r2SCAN gives ordered Sn0.375Si0.125Ge0.5 (space group P-43m, no. 215) a density of states N(E) averaged over approximately E_F ± 0.4 eV of 0.040 states/eV per atom. PBEsol gives a neutral O vacancy in La2O2S (space group C2/m) (under +1.2% of biaxial strain in the (10-10) plane, 30-atom cell) an average outward breathing displacement of the defect's nearest neighbours of 0.112 Å and a maximum host-atom displacement of 0.130 Å.